Simulation summary

* AlH(CH3)Cl* dissociation to Al(CH3)Cl* + H* on the CoAl(110) surface exposing both Al and Co: rev-vdW-DF2 (remark: this method missed its lab check) E_a from the adsorbed reactant 0.03 eV, transition-state energy referenced to the vapour-phase reactant -2.70 eV
* the gas-phase ion-pair formation e⁻ + Hdmae → (CH3)2NCH2CH2⁺ (rearranged) + OH⁻ + e⁻, parent molecule: 2-dimethylaminoethanol: CCSD(T)//ωB97X-D3(BJ) (remark: not checked against measurements) 0 K thermochemical threshold energy 6.97 eV